[r²SCAN shifted to the HSE06 gap + SOC] Bi2O5Si in C2/c: refractive index n (λ → ∞) = 2.17, ε∞ = 4.72, refractive index n (λ = 589 nm) = 2.26, zero-frequency electronic birefringence Δn(0) = 0.050, birefringence (λ = 589 nm) = 0.055, νd = 18
[DFT (r2SCAN)] In5IrLa in P4/mmm: reflectivity at 450 nm = 55 %, reflectivity at 550 nm = 56 %, reflectivity at 633 nm = 58 %, reflectivity at 650 nm = 59 %